Task: estimate the PET-OMat-S (machine-learned potential) result for Bi2Sc6SbS3 (C2/m).
Answer: shear modulus (Hill average) 39.20 GPa, Young's modulus (Hill average) 100.1 GPa, Poisson's ratio (Hill average) 0.277, longitudinal speed of sound in a polycrystal 4.712 km/s, transverse speed of sound in a polycrystal 2.617 km/s and elastic Debye temperature 310.2 K

Q: What does evGW@r²SCAN give for Al6PAs2Sb3 (P1) (using the Ga6PAs2Sb3 cell parameters)?
A: The calculated band gap is 1.40 eV.

Q: What does r²SCAN+rVV10 give for SnGeTe3 (P-31m) (under biaxial strain of -2% in the (0001) plane)?
A: The strain normal to the (0001) plane is 2.050 %.

Task: estimate the SevenNet-l3i5 (machine-learned potential) result for GaZr2B (R-3m) (under biaxial strain of +0.5% in the (11-20) plane).
Answer: energy relative to the unstrained cell 0.413 meV/atom and mean in-plane stress, positive in tension 0.739 GPa